formula, symmetry, functional, formation energy [eV/atom], observed
AgHgF6, P-1, r2SCAN meta-GGA, -1.2, -
Y4Sb3Se, No. 65, r2SCAN meta-GGA, -1.6, -
barium hexaboride (BaB6), No. 221, r2SCAN+rVV10, -0.5, formation enthalpy -79.6 kcal/mol (298 K)
rubidium hexafluororuthenate(V) (RbRuF6), No. 166, r2SCAN meta-GGA, -2.4, -
Zr3Cu4Ge2, P-62m, r2SCAN meta-GGA, -0.5, -
Sc5SbSe4, Immm, r2SCAN+rVV10, -1.7, -
Ca2LaIr, No. 62, vdW-DF-cx, -0.4, -
MgIn2S4, Fd-3m, r2SCAN+rVV10, -1.1, -